{"compound": "Bi2 I2 Lu1 O4 Tl1", "space_group": "P4/mmm, no. 123", "method": "r2SCAN+rVV10", "density ρ [g/cm³]": 8.76, "E_coh [eV per atom]": 4.46}
{"compound": "Cl4 O2 V1 W1", "space_group": "C2/c, no. 15", "method": "r2SCAN+U", "density ρ [g/cm³]": 3.69}
{"compound": "B1 Bi1 O3", "space_group": "P2_1/c, no. 14", "method": "r2SCAN+rVV10", "density ρ [g/cm³]": 6.92, "decomposition energy ΔEd (compound minus competing phases) [meV atom⁻¹]": 15, "E_coh [eV per atom]": 5.51}
{"compound": "O8 Rb3 Sc1 V2", "space_group": "P-3m1, no. 164", "method": "r2SCAN+rVV10", "density ρ [g/cm³]": 3.91, "decomposition energy ΔEd (compound minus competing phases) [meV atom⁻¹]": -32, "E_coh [eV per atom]": 5.62}
{"compound": "Hf1 Hg1 S4 Tl2", "space_group": "I-42m, no. 121", "method": "r2SCAN+rVV10", "density ρ [g/cm³]": 7.55, "decomposition energy ΔEd (compound minus competing phases) [meV atom⁻¹]": 101, "E_coh [eV per atom]": 3.89}
{"compound": "Ag3 Cs2 Rb1 Sb2", "space_group": "R-3m, no. 166", "method": "r2SCAN+rVV10", "density ρ [g/cm³]": 5.36, "decomposition energy ΔEd (compound minus competing phases) [meV atom⁻¹]": 33, "E_coh [eV per atom]": 2.57}
{"compound": "CsClO4", "space_group": "P-3m1", "measured": "CsClO4 (phase not stated): density 3.327 g/cm³ (277 K, orthorhombic)", "method": "DFT (r2SCAN)", "density ρ [g/cm³]": 3.26, "decomposition energy ΔEd (compound minus competing phases) [meV atom⁻¹]": 55, "E_coh [eV per atom]": 2.94}
{"compound": "Mn2 Te3 V1", "space_group": "R3m, no. 160", "method": "DFT-PBE", "density ρ [g/cm³]": 6.43, "decomposition energy ΔEd (compound minus competing phases) [meV atom⁻¹]": 114, "E_coh [eV per atom]": 3.53, "Fermi-level density of states [per eV per atom]": 0.06}
{"compound": "ScCrHfO5", "space_group": "Cc", "method": "DFT-PBE", "density ρ [g/cm³]": 6.19, "E_coh [eV per atom]": 6.71}
{"compound": "YScO3", "space_group": "Pnma", "measured": "density 4.931 g/cm³ (perovskite, from unit-cell volume)", "method": "DFT (r2SCAN)", "density ρ [g/cm³]": 4.93, "decomposition energy ΔEd (compound minus competing phases) [meV atom⁻¹]": 15, "E_coh [eV per atom]": 7.19}
{"compound": "K2 Mn1 O7 P2", "space_group": "P1, no. 1", "method": "r2SCAN+U", "density ρ [g/cm³]": 2.70, "decomposition energy ΔEd (compound minus competing phases) [meV atom⁻¹]": 27}
{"compound": "Ba3 Fe4 Mo1 O12", "space_group": "C2, no. 5", "method": "r2SCAN+U", "density ρ [g/cm³]": 4.59}
{"compound": "BaP2N4", "space_group": "P6322", "method": "DFT (r2SCAN)", "density ρ [g/cm³]": 4.59, "E_coh [eV per atom]": 4.98}
{"compound": "Pb1 Pt1 Te1", "space_group": "P2_13, no. 198", "method": "DFT (r2SCAN)", "density ρ [g/cm³]": 11.85, "decomposition energy ΔEd (compound minus competing phases) [meV atom⁻¹]": -25, "E_coh [eV per atom]": 4.01, "Fermi-level density of states [per eV per atom]": 0.19}
{"compound": "Na2 O7 S2", "space_group": "P1, no. 1", "measured": "Na2 O7 S2 (P-1): density 2.658 g/cm³", "method": "DFT-PBE", "density ρ [g/cm³]": 2.38, "decomposition energy ΔEd (compound minus competing phases) [meV atom⁻¹]": 19, "E_coh [eV per atom]": 4.32}
{"compound": "Ba2AuTl", "space_group": "Cmcm", "method": "DFT (r2SCAN)", "density ρ [g/cm³]": 8.00, "decomposition energy ΔEd (compound minus competing phases) [meV atom⁻¹]": 175, "E_coh [eV per atom]": 2.88, "Fermi-level density of states [per eV per atom]": 0.59}
{"compound": "K5 Na7 O6", "space_group": "P1, no. 1", "method": "DFT (r2SCAN)", "density ρ [g/cm³]": 2.37, "decomposition energy ΔEd (compound minus competing phases) [meV atom⁻¹]": 47, "E_coh [eV per atom]": 2.83}
{"compound": "C1 Li3 Mn1 N3", "space_group": "P4/nmm, no. 129", "method": "r2SCAN+rVV10", "density ρ [g/cm³]": 2.50, "decomposition energy ΔEd (compound minus competing phases) [meV atom⁻¹]": 23, "E_coh [eV per atom]": 4.50}
{"compound": "Fe1 Nb1 O4", "space_group": "P2/c, no. 13", "method": "r2SCAN+U", "density ρ [g/cm³]": 4.75, "decomposition energy ΔEd (compound minus competing phases) [meV atom⁻¹]": 24}
{"compound": "ZnCo(SeO3)2", "space_group": "C2", "method": "r2SCAN+U", "density ρ [g/cm³]": 3.80, "decomposition energy ΔEd (compound minus competing phases) [meV atom⁻¹]": 46}
{"compound": "Br6 Mg1 Ti1", "space_group": "R-3, no. 148", "method": "r2SCAN+rVV10", "density ρ [g/cm³]": 4.33, "E_coh [eV per atom]": 3.35}
{"compound": "Er1 S2", "space_group": "P4/nmm, no. 129", "method": "DFT-PBEsol", "density ρ [g/cm³]": 6.94, "Fermi-level density of states [per eV per atom]": 0.14}
{"compound": "Os2 Si2 Y1", "space_group": "I4/mmm, no. 139", "method": "r2SCAN+rVV10", "density ρ [g/cm³]": 10.53, "decomposition energy ΔEd (compound minus competing phases) [meV atom⁻¹]": -94, "Fermi-level density of states [per eV per atom]": 0.53}
{"compound": "Os3 Si3 Ti2 W1", "space_group": "Cm, no. 8", "method": "DFT-PBE", "density ρ [g/cm³]": 12.02, "E_coh [eV per atom]": 6.98, "Fermi-level density of states [per eV per atom]": 0.67}